{"formula": "a free-standing (011) film of 8 cation layers cut from non-polar orthorhombic (Pbcn) Hf0.5Zr0.5O2", "case": "indexed on a 4.9 × 5.7 × 5.2 Å cell, Hf and Zr in alternate planes, with 3 H2O taken up on each face per 38 Å² cell", "xc": "LDA on r2SCAN+rVV10 geometries", "remark": "not checked against measurements; sensitive to the arrangement of H", "absolute value of the vacuum-level discontinuity across the film [eV]": 0.22}
{"formula": "antiparallel CdI2-type CaBr2 bilayer, sliding path from AbC AcB stacking to AbC BaC stacking", "case": "stacking order: bottom → top, anions: uppercase", "xc": "HSE06-D3(BJ) on r2SCAN+rVV10 geometries", "remark": "not checked against measurements", "electrostatic potential step change (top − bottom, in vacuum) [mV]": 74.9, "half the magnitude of the change in 2D out-of-plane polarization on switching [pC/m]": 0.332}
{"formula": "the reaction RuF5* + B* → RuF4* + BF* on Ru(0001) precovered with 23.6 B per nm²", "case": "1.02 nm² cell", "xc": "r2SCAN+rVV10//rev-vdW-DF2", "remark": "the same calculation in rev-vdW-DF2 missed its lab check on clean surfaces' barriers; the surface itself rearranges; the layer rearranges into a higher form than its reference, and a lower one may exist; an adsorbed state may be short-lived; it may split as it lands; the layer has a lower arrangement that the search missed; the search may have missed a lower arrangement of the layer; only an estimate, as no saddle converged; the top lies below the separated reactants or products", "energy barrier measured from the isolated adsorbed reactants [eV]": -0.17}
{"formula": "cubic Mo3Al", "sg": "Pm-3n", "case": "osmium diffusing by the vacancy mechanism, on the Mo sublattice, in a pair with one Mo vacancy", "xc": "PBEsol on r2SCAN geometries", "remark": "not checked against measurements; an upper bound; activation energies built on it missed their lab check", "activation energy for migration in the [100] direction [eV]": 3.47, "upper-bound activation energy for migration in three dimensions [eV]": 3.55, "highest saddle-point energy for solute jumps, relative to the most stable solute–vacancy pair [eV]": 2.43}
{"formula": "hexagonal HfB2", "sg": "P6/mmm", "case": "interstitial hydrogen diffusion, highest saddle point along the three-dimensional migration path, H with 2 B in its first coordination shell", "xc": "DFT-r2SCAN", "minimum H-B distance [Å]": 1.27, "shortest distance from H to any B site of the undistorted host lattice [Å]": 1.08, "hydrogen hopping distance [Å]": 1.13}
{"formula": "Be-doped rock-salt ZnO (1 Be replacing Zn in 16 formula units)", "case": "relaxed to zero stress, R3m symmetry", "xc": "DFT-PBEsol", "remark": "not checked against measurements", "lowest Γ-point optical phonon frequency (32-atom cell, no LO-TO splitting) [cm⁻¹]": 78, "highest zone-centre optical phonon frequency in the 32-atom cell without LO-TO splitting [cm⁻¹]": 742}
{"formula": "A-type La2O3", "case": "Si(La)–v(O) pair, charge 0, spin 1/2, on the O site with 4 La at a mean 2.39 Å, about Cs symmetry, nucleus: La with 7 O at 2.36 to 2.77 Å, 3.99 Å from the atom with the most spin, mean of 2 alike", "xc": "r2SCAN on HSE06 geometries", "remark": "this charge is never the stable one", "integrated spin magnetization in the atom's Voronoi volume [electrons]": 0.002}
{"formula": "Ge(100)-(2×1) surface with every surface dimer terminated by one H per atom", "case": "etch step (*Ge)2(*GeH)GeCl + Cl(g) → (*Ge)2GeCl2 + *GeH• (Cl• breaking the Ge-Ge dimer bond), A = 1.28 nm² per surface cell", "xc": "HSE06-D3(BJ)//r2SCAN+rVV10", "remark": "this method missed its lab check on barriers; a barrierless path may exist; a lower path may exist; its electronic state is in doubt; semilocal DFT tends to lower or remove radicals' barriers; the etchant has already bound at the start; the saddle covers only part of the step; the saddle may be that of another motion", "Eb,rev [eV]": 0.67}
{"formula": "O2 on clean Au(111)", "case": "non-dissociative adsorption, θ = 0.86 nm⁻²", "xc": "r2SCAN+rVV10", "remark": "the real surface's reconstruction is left out", "adsorbate charge state from Bader charge analysis (net charge, electron gain negative) [e]": -0.03, "adsorption-induced work function change [eV]": -0.05, "absolute net spin population of the adsorbate from Hirshfeld analysis [μB]": 1.96}
{"formula": "amorphous TiSi2O6", "case": "one Cl2 molecule, at one cell's bottleneck, in a ring of 2 Ti, 4 Si and 6 O atoms, centred 2.27 Å from the nearest atom of the undisturbed glass, closest contact Cl to O 2.69 Å", "xc": "r2SCAN+rVV10", "remark": "a learned potential made the glass; bonds of the glass change; for the intact gas, which may also react with the glass", "jump length across the barrier [Å]": 6.5, "maximum net displacement of a glass atom in the jump over the barrier [Å]": 0.6, "energy barrier for that single jump from its higher-energy side at coarser settings [eV]": 1.71, "diffusion barrier of that individual hop from its more stable site, with coarser settings [eV]": 1.99}
{"formula": "bare GaN(10-10)", "case": "ordered monolayer of the phosphonic acid C8H19O3P (R-PO(OH)2 → RPO3H* + H*, R = octyl, H* on a surface anion)", "xc": "r2SCAN+rVV10 on rev-vdW-DF2 geometries", "remark": "this kind of calculation missed its lab check; at one density or more, protons moved, so the layer isn't quite the equation's product", "grafting density σ with minimum energy per molecule (σ = 2.43, 3.04 or 4.06) [molecules/nm²]": 3.04}
{"formula": "reaction Ti(N(CH3)2)2Cl2* → Ti(N(CH3)2)2Cl* + Cl* on Si-terminated C54-TiSi2(111) precovered with 7.3 CH3 per nm²", "case": "lateral cell area: 1.36 nm²", "xc": "harmonic transition-state theory on optB88-vdW//rev-vdW-DF2", "remark": "the same calculation in rev-vdW-DF2 missed its lab check on clean surfaces' barriers; the surface itself rearranges; the layer rearranges into a lower form than its reference; an adsorbed state may be short-lived; the layer has a lower arrangement that the search missed; counts from the reactant's rearranged layer; the top may be too high, as its layer is in a higher form than the reactant's; may include a further rebuilding of the surface; may be too fast, as any rise to the separated fragments isn't counted", "log₁₀ of the forward rate constant kf (s⁻¹) at 200 °C": -2.9, "log₁₀ of the forward rate constant kf (s⁻¹) at 300 °C": -0.5, "log₁₀ of the forward rate constant kf (s⁻¹) at 400 °C": 1.3}
{"formula": "anatase (TiO2)", "case": "Al(Ti)–Y(Ti) pair, charge -2, atom: Y with 6 O at 2.10 to 2.25 Å, part of the defect", "xc": "HSE06 ΔSCF on r2SCAN geometries", "remark": "such values missed their lab check, which had only other elements", "ΔEB(Y 3d) relative to Y_Ti (q = -1) [eV]": -0.04}
{"formula": "CdSe", "sg": "P63mc", "case": "wurtzite structure, in tension along [10-10], other stresses relaxed", "xc": "HSE06 on r2SCAN geometries", "remark": "the same calculation in r2SCAN missed its lab check", "ideal tensile strength (ITS) estimate at the critical strain from r2SCAN [GPa]": 7.32}
{"formula": "zinc-blende GaP", "sg": "F-43m", "case": "Te(P), using elemental reference phases for the atomic chemical potentials", "xc": "rev-vdW-DF2 with HSE06 band edges", "remark": "not checked against measurements", "formation energy with the Fermi level at midgap [eV]": 1.11, "thermodynamically stable charge state at EF = E_VBM + Eg/2 [e]": 1}
{"formula": "H-terminated Si(110) with one H per top-layer Si atom", "case": "etch step (*Si)(*SiH)2SiI + I(g) → (*SiH)2SiI2 + *Si• (I• breaking the Si-Si back bond), A = 1.25 nm² per surface cell", "xc": "transition-state theory on HSE06-D3(BJ)//r2SCAN+rVV10 with a CCSD(T) cluster correction", "remark": "this method missed its lab check on barriers; semilocal DFT tends to lower or remove radicals' barriers", "log10 of the rate coefficient in s⁻¹ for crossing the activation barrier from the adsorbed state, 25 °C": -1.0, "log10 of the rate coefficient in s⁻¹ for crossing the activation barrier from the adsorbed state, 250 °C": 5.0, "log10 of the rate coefficient in s⁻¹ for crossing the activation barrier from the adsorbed state, 600 °C": 8.2}
{"formula": "α-cristobalite SiO2(101) with 4.9 single silanols per nm²", "case": "band of the Si-O stretch of OH bonded to Si (mixed with the motion of the slab's own bonds; bend of OH bonded to Si; the higher in wavenumber of 2 such; 6 modes per cell) at the reacting site after the step Hf-O-H* + HfCl4 → Hf-O-HfCl3* + HCl (earlier: HfCl4 binds at O-H and loses Cl as HCl, then H2O replaces the grafted group's Cl with OH, releasing HCl (three times)), 1.6 nm² cell", "xc": "DFT-PBEsol", "remark": "not checked against measurements; the product may have lower forms", "surface-normal component of the infrared intensity per cell [km/mol]": 100}
{"formula": "4H-SiC", "case": "sulfur dopant on a carbon site neighboring a vanadium dopant on a silicon site, 4H polytype, charge +2, spin 1/2, on the quasi-cubic site of C and the quasi-cubic site of Si, about Cs symmetry, nucleus: V with 4 C at 1.88 to 2.33 Å, 1 S at 2.38 Å and 1 Si at 2.61 Å, part of the defect and with the most spin", "xc": "DFT-HSE06", "remark": "not checked against measurements", "vanadium-51 quadrupolar coupling CQ [MHz]": 7.06, "EFG asymmetry parameter η": 0.87}
{"formula": "Be-doped rock-salt CaO (2 Be replacing Ca in 16 formula units)", "case": "one SQS supercell relaxed to zero stress, P-1 symmetry", "xc": "r2SCAN+rVV10", "remark": "not checked against measurements", "average Be–ligand bond length [Å]": 1.603, "shortest nearest-neighbour bond length at Be sites [Å]": 1.581, "effective coordination number of Be": 3, "greatest distance of any Be atom from its ideal site [Å]": 1.12, "average Ca–ligand bond length [Å]": 2.368, "shortest nearest-neighbour bond length at Ca sites [Å]": 2.218}
{"formula": "InGaZnO4", "sg": "P2/m", "case": "N on O's site next to a vacancy of In, Ga and Zn ordered in rows, charge +1, C1 symmetry, atom: the defect's N, with 2 O as neighbours", "xc": "DFT-r2SCAN", "remark": "the defect has a further local mode, which wasn't calculated", "on-site force constant along the stiffest axis (all other atoms fixed) [eV/Å²]": 35.1, "second-largest eigenvalue of the single-atom Hessian (all other atoms frozen) [eV/Å²]": 21.5, "self-force constant along the softest principal axis with the rest of the lattice frozen [eV/Å²]": 3.19}
{"formula": "TiC", "sg": "Fm-3m", "case": "Fe migration by the vacancy mechanism, on C's site, paired with a vacancy of C", "xc": "DFT-r2SCAN", "net atomic charge of Fe from Bader analysis, lowest-energy state [e]": -0.79, "μ(Fe) in the lowest-energy state [μB]": 1.47, "ground-state relaxation volume [Å^3]": 11.3, "d_min(Fe-Ti) in the lowest-energy configuration [Å]": 2.09, "d_min(Fe-C) in the lowest-energy configuration [Å]": 2.21}
{"formula": "amorphous InGaZnO_x (In/Ga/Zn molar ratio 1/4/1)", "case": "H atom (neighbours Ga at 1.60 Å (which has 3 O), In at 2.12 Å (5 O); nearest O at 2.51 and 2.75 Å) at an O vacancy holding one H (charge -1; as H on metal; the missing O was bonded to 1 In, 1 Ga and 1 Zn; nearest metals Ga at 1.7 Å, In at 2.0 Å, Zn at 2.2 Å, Ga at 3.2 Å and Ga at 3.7 Å)", "xc": "HSE06 on r2SCAN geometries", "remark": "such values missed their lab check, which had only other elements; a learned potential made the glass; metals trap two of the electrons, and in HSE06 such forms are almost never as stable as charge +1", "²H quadrupole coupling constant C_Q [MHz]": 0.078, "EFG asymmetry parameter η": 0.12}
{"formula": "zinc-blende GaAs", "case": "S(i), in the lowest-lying minimum on its diffusion path", "xc": "DFT-HSE06", "remark": "the same calculation in r2SCAN missed its lab check", "lowest eigenvalue of the elastic dipole tensor in charge state 0 (positive for lattice expansion) [eV]": 4.2, "intermediate principal elastic dipole component, charge 0 (sign convention: positive = expansive) [eV]": 6.2, "largest principal value of the elastic dipole tensor in charge state 0 (positive for lattice expansion) [eV]": 20.8}
{"formula": "reaction of [SiF3(BH3)]⁻ with CH3C(O)OOH in water to give [SiF3(OBH3)]⁻ and CH3COOH", "case": "undissociated solutes at 1 mol L⁻¹ in pure water, no explicit solvent molecules", "xc": "PBE0-D3(BJ)/SMD//B3LYP-D4", "remark": "checked against only a few measurements", "change in Gibbs energy on reaction at 25 °C [kJ mol⁻¹]": -431.3}
{"formula": "Mo", "sg": "Im-3m", "case": "Ti-Cl pair (Ti on Mo's site and Cl on Mo's site), 108-site supercell", "xc": "PBEsol on rescaled r2SCAN geometries", "remark": "not checked against measurements; only an order of magnitude, with no vibrational entropy", "log₁₀ K_pair at 100 °C (dilute-limit equilibrium ratio of pair concentration to the product of isolated-solute concentrations, all per host atom)": 2.4, "log₁₀ K_pair at 400 °C (dilute-limit equilibrium ratio of pair concentration to the product of isolated-solute concentrations, all per host atom)": 1.6}
{"formula": "first saddle point for H3O⁺ acid hydrolysis of the Si-N bond of Si(NHSiH3)(NH2)2-NH2, a cluster model of silicon nitride, in water", "case": "3 further explicit waters, etchant at 1 mol/L, associative path; at this point: Si-O forms", "xc": "B3LYP-D4/C-PCM", "distance between the central Si and the leaving N [Å]": 1.726, "angle between the incoming and leaving groups at the reaction center [degrees]": 84}
{"formula": "InSb (F-43m) with Ge replacing 6.25% of the In atoms (9.0×10²⁰ cm⁻³)", "case": "periodically repeated neutral impurity, at the pure host's r2SCAN+rVV10 lattice constants, SOC not included", "xc": "TASK on r2SCAN geometries", "remark": "not checked against measurements", "cell volume times rms matrix element of the dopant potential between conduction states separated by 0.96 Å⁻¹ and lying 0.72 eV from the band edge [eV Å³]": 150}
{"formula": "polar Pca2₁ HfO2 containing Ag on 6.25% of cation sites together with compensating O-site vacancies on 4.69% of O sites", "case": "no applied stress, one quasirandom Hf30Ag2O61 supercell, single-domain homogeneous reversal, Pbcm-mediated, O crossing from one side of the cation planes to the other", "xc": "DFT-PBEsol", "remark": "the same calculation in r2SCAN+rVV10 missed its lab check; real films switch at far lower fields", "intrinsic switching field from the maximum slope of the energy path, forward [MV/cm]": 24.9, "ideal coercive field from the steepest point of the switching energy profile, backward [MV/cm]": 17.0}
{"formula": "β-Ga2O3", "sg": "C2/m", "case": "Be(Ga)–v(O) pair, charge 0, spin 1/2, on the Ga site with 4 O at a mean 1.84 Å and the O site with 3 Ga at a mean 1.91 Å, about Cs symmetry, nucleus: Ga with 6 O at 1.93 to 2.12 Å, 3.08 Å from the atom with the most spin, mean of 2 alike", "xc": "DD-PBE0 on HSE06 geometries", "remark": "this charge is never the stable one; the isotropic part lacks core polarization", "⁶⁹Ga isotropic hyperfine coupling [MHz]": 42.0, "Ga-69 dipolar hyperfine constant A_dip (A∥ = A_iso + 2A_dip) [MHz]": 0.70}
{"formula": "cubic Ni", "sg": "Fm-3m", "case": "freestanding [100]-oriented nanowire, 0.59 nm in diameter,, 9 atoms per period", "xc": "DFT-PBEsol", "remark": "not checked against measurements", "per-atom excess energy E_exc vs. bulk (0 K) [eV/atom]": 1.320, "energy relative to bulk, normalised to the nominal surface area (T = 0 K) [J m-2]": 2.99}
{"formula": "a single Ag adatom on monolayer MoSe2", "xc": "transition-state theory on PBEsol with r2SCAN+rVV10's prefactor", "remark": "the same calculation in r2SCAN+rVV10 missed its lab check on barriers; only a scale, as the barrier is under 3 kT", "single-path hopping rate in the most favorable direction at 100 °C [s⁻¹]": 6.8e+10, "single-path hopping rate in the most favorable direction at 250 °C [s⁻¹]": 1.4e+11, "single-path hopping rate in the most favorable direction at 400 °C [s⁻¹]": 2.2e+11}
{"formula": "surface reaction MoO2Br2* + Si* ⟶ MoO2Br* + SiBr* over Si-terminated tetragonal MoSi2(112) with 16.9 nm⁻² of preadsorbed Si", "case": "lateral cell area: 1.24 nm²", "xc": "harmonic transition-state theory on r2SCAN+rVV10//rev-vdW-DF2", "remark": "the same calculation in rev-vdW-DF2 missed its lab check on clean surfaces' barriers; the surface itself rearranges; the layer rearranges into a lower form than its reference; the layer has a lower arrangement that the search missed; may be too fast, as any rise to the separated fragments isn't counted", "log10(kf/s⁻¹) at 200 °C, per site at unit coverages": 2.1, "log10(kf/s⁻¹) at 300 °C, per site at unit coverages": 3.7, "log10(kf/s⁻¹) at 400 °C, per site at unit coverages": 4.9}